compound, case, functional, isotropic ¹³C hyperfine coupling a [MHz], axial ¹³C hyperfine coupling b (A∥ = a + 2b) [MHz], net spin on the atom (in its Voronoi cell) [electrons], net s spin on the atom (in its PAW sphere) [electrons], net p spin on the atom (in its PAW sphere) [electrons]
4H-carborundum, "boron incorporated on the silicon sublattice adjacent to aluminum incorporated on the silicon sublattice, 4H polytype, charge -1, spin 1/2, on the hexagonal site of Si and the quasi-cubic site of Si, about Cs symmetry, nucleus: C with 4 Si at 1.88 to 1.90 Å, 2.94 Å from the atom with the most spin, mean of 2 alike", HSE06 hybrid DFT, 15.1, 5.11, 0.046, 0.003, 0.027